{"compound": "AuAg8", "system": "(110) thin film, about 12 Å thick ({100} on the underlying cubic axes)", "method": "DFT (LDA)", "work function [eV]": 4.68}
{"compound": "magnesium aluminate (MgAl2O4)", "space_group": "No. 63", "system": "P_O defect (next to 2 Al and 2 Mg), 1 in 40", "method": "DFT-HSE06", "energy of substitution [eV]": 9.75}
{"compound": "Ta5Mo4Ni", "space_group": "P4/mmm", "method": "v2-sregTM", "computed band gap E_g [eV]": 0.00}
{"compound": "Mg3YLu2Ir2Au", "space_group": "No. 38", "method": "r²SCAN-L", "remark": "doubtful: it includes the strain energy of another functional's geometry", "enthalpy of mixing ΔH_mix from the P-62m end members Mg3Y3Ir2Au and Mg3Lu3Ir2Au [meV atom⁻¹]": 0.434}
{"compound": "silicon (Si)", "space_group": "No. 11", "system": "(010) slab, 3.8 Å film, hydrogen-capped", "method": "DFT-PBEsol", "IP [eV]": 5.57}
{"compound": "La2AgIn3", "space_group": "P3m1", "system": "neutral La vacancy (site 2 of 2), 36-atom cell, from the pure elements", "method": "DFT-PBEsol", "defect formation energy [eV]": 2.88}
{"compound": "Y4Rh2Au(10-11) surface", "space_group": "No. 166", "system": "8.2 Å film", "method": "DFT-HSE06", "DOS within ~0.2 eV of E_F [states/eV per atom]": 0.724}
{"compound": "Sr2PdSn3", "space_group": "No. 69", "system": "Eu_Sr defect (next to 2 Pd and 10 Sn), 25% Eu", "method": "DFT-PBEsol", "DOS within ~0.4 eV of E_F [states/eV per atom]": 0.958, "degree of spin polarisation around E_F [%]": 53.37, "cell spin magnetic moment [Bohr magnetons]": 6.913, "maximum site-projected spin moment [Bohr magnetons]": 6.831}
{"compound": "SnZnSSe", "space_group": "No. 156", "system": "2D sheet, 3 layers", "method": "r²SCAN+rVV10", "harmonic mean of the directional hole effective masses [m0]": 2.250}
{"compound": "ZrMoSe3Te", "space_group": "No. 156", "system": "Cl_Se defect (site 2 of 3), 1 in 12", "method": "DFT-HSE06", "remark": "doubtful: it includes the strain energy of another functional's geometry", "energy of substitution [eV]": 0.71}
{"compound": "VWMo2Si8", "space_group": "No. 35", "method": "DFT-PBEsol", "Debye temperature (elastic) [K]": 686.6}
{"compound": "Ir3Ga2Al(101) surface", "space_group": "No. 123", "system": "8.6 Å film", "method": "PET-MAD-S 1.6 (machine-learned potential)", "surface formation energy [J/m2]": 2.31}
{"compound": "Hg8S6TeSe", "space_group": "No. 8", "method": "Stillinger-Weber (force field)", "G_H [GPa]": 21.74, "E_VRH [GPa]": 58.42, "frequency of the highest optical mode at Γ in the computed cell [1/cm]": 344.8, "enthalpy of mixing ΔH_mix from the Pm end members Hg4S3Te and Hg4S3Se [meV atom⁻¹]": 1.383, "Poisson's ratio (Hill)": 0.344, "longitudinal wave velocity of the polycrystalline aggregate [km/s]": 3.405}
{"compound": "InGaNAs(010) surface", "space_group": "No. 8", "system": "5.5 Å film", "method": "HSE12s", "remark": "doubtful: this k-mesh is coarse for a metal", "IP [eV]": 5.16}
{"compound": "AuSb(11-20) surface", "space_group": "No. 166", "system": "6.1 Å film", "method": "DFT-HSE06", "DOS within ~0.2 eV of E_F [states/eV per atom]": 0.450}
{"compound": "CaMnAsH", "space_group": "P4/nmm", "system": "(100) surface, 7.6 Å film", "method": "DFT (LDA)", "remark": "doubtful", "work function [eV]": 3.39}
{"compound": "Ag8Ga", "space_group": "I4/mmm", "system": "(110) surface, 12.1 Å film", "method": "rev-vdW-DF2", "work function [eV]": 4.47}
{"compound": "Ag2Cd4Tl2S7Cl", "space_group": "No. 8", "system": "close pair", "method": "r²SCAN+D4", "remark": "doubtful: it includes the strain energy of another functional's geometry", "energy change ΔE on forming the pair from isolated defects [eV]": -0.849}
{"compound": "SrTaIr", "space_group": "No. 129", "system": "neutral V_Ir defect, 24-atom cell, from the pure elements", "method": "OFR2", "remark": "doubtful: it includes the strain energy of another functional's geometry", "defect formation energy [eV]": 4.29}
{"compound": "AgCuF6(10-10) surface", "space_group": "No. 148", "system": "4.5 Å film", "method": "DFT-HSE06", "IP [eV]": 10.29}
{"compound": "Nb2Co3Cu", "space_group": "No. 166", "method": "DFT-PBEsol", "DOS within ~0.4 eV of E_F [states/eV per atom]": 1.415}
{"compound": "BaSrHgBi2", "space_group": "No. 36", "method": "PET-OMat-S+D3(BJ) (machine-learned potential)", "Debye temperature (elastic) [K]": 141.0}
{"compound": "DyNi4Cd", "space_group": "No. 216", "system": "In_Cd defect, 1 in 4", "method": "DFT-PBEsol", "remark": "not the ground state", "DOS within ~0.4 eV of E_F [states/eV per atom]": 1.627, "degree of spin polarisation around E_F [%]": -55.41, "cell spin magnetic moment [Bohr magnetons]": 20.73, "maximum site-projected spin moment [Bohr magnetons]": 4.826}
{"compound": "Bi5SbTe2S7", "space_group": "No. 8", "method": "r²SCAN+D4", "remark": "doubtful: it includes the strain energy of another functional's geometry", "ΔE_f [eV per atom]": -0.40}